DFT results

PuLiCsO₃ (P2₁/m, monoclinic) | r2SCAN | enthalpy of formation: -2.62 eV/atom
SnClF₃ (R-3, rhombohedral) | r2SCAN+rVV10 | hole eff. mass (ab plane): 10 m₀ | hole effective mass along c: 30 m₀
Rh₂MgP (Cmcm, orthorhombic) | r2SCAN | volume: 14.2 Å^3/atom
AuTh₂ (I4/mcm, tetragonal) | r2SCAN | average QTAIM charge of Th: 0.74 e | average QTAIM charge of Au: -1.49 e
Mg₇Si₈O₂₄ (C2/m, monoclinic) | r2SCAN | dE_g/dP: -2.8 meV/GPa | calculated hydrostatic deformation potential of the gap (dE_g/dlnV): 0.25 eV | calculated direct band gap deformation potential ∂Eg,dir/∂ln V: 0.25 eV | bulk modulus −V(∂P/∂V): 89.3 GPa
AlLa₂NaS₅ (Cmc2₁, orthorhombic) | HSE06 | calculated lowest direct bandgap: 2.31 eV | calculated band gap including spin-orbit coupling: 2.19 eV
GaIn₄Ba₂Ge₃ (P-4m2, tetragonal) | r2SCAN | density of states at the Fermi level: 0.26 per eV per atom
Mo₂CeCsO₈ (P-3m1, trigonal) | r2SCAN+U | electron occupation of the 4d subshell per molybdenum atom: 3.4 | occupied Mo 4d band center relative to the valence band maximum: -6.21 eV | electron occupation of the 2p subshell per oxygen atom: 4.8 | occupied O 2p band center relative to the valence band maximum: -4.57 eV
Rb2CuCl7 (I4/mmm) | r2SCAN+rVV10 | volume: 27.1 Å^3/atom
Ni₄Mg₃P₄ (Immm, orthorhombic) | r2SCAN | nearest-neighbour bond length d(Ni–P): 2.25 Å | nearest-neighbour bond length d(Mg–P): 2.65 Å
AmLiSe₂ (R-3m, rhombohedral) | r2SCAN | calculated insulating-spin bandgap: 3.14 eV
InLa₅Se₈ (I-4, tetragonal) | r2SCAN+rVV10 | volume: 27.0 Å^3/atom
Co4InGe6 (I-42m) | r2SCAN | ωp: 3.31 eV | vF,rms: 3.62 ×10⁵ m/s | product of electrical resistivity ρ and carrier mean free path λ: 18.3 ×10⁻¹⁶ Ω m² | minimum plasma frequency: 2.28 eV | largest intraband plasma frequency: 3.72 eV | ρλ product along the best axis: 15.3 ×10⁻¹⁶ Ω m²
C₆H₄Br₂S (P2₁/c, monoclinic) | r2SCAN+rVV10 | compression modulus: 11 GPa
NbAlBa₂O₆ (Fm-3m, cubic) | r2SCAN | compression modulus: 175 GPa
Fe₃V₂ (I4/mmm, tetragonal) | r2SCAN+SOC | magnetocrystalline anisotropy K: -0.70 MJ/m³ | magnetocrystalline anisotropy (MCA): -0.054 meV per magnetic atom | spin magnetisation: 0.72 T